First-principles data

When tetragonal PbHfO3 (lead hafnate) (space group P4mm) (P = 4 GPa) is calculated with PBEsol0 (remark: doubtful: it includes the strain energy of another functional's geometry), the enthalpy relative to the Pm-3m structure is -30.14 meV/atom.
When rhombohedral barium titanate (P = 4 GPa) is calculated with rigid-ion Morse (force field), the enthalpy relative to the Pm-3m structure is 0.00 meV/atom.
When orthorhombic strontium stannate (space group Pnma) (P = 2.5 GPa) is calculated with WC (remark: doubtful: it includes the strain energy of another functional's geometry), the enthalpy relative to the Pm-3m structure is -61.76 meV/atom.
We ran DFT-LDA on rhombohedral Si (silicon) (space group R-3m) (P = 10 GPa) (remark: doubtful: it includes the strain energy of another functional's geometry) and found that its enthalpy relative to the Pm-3m structure is 10.00 meV/atom.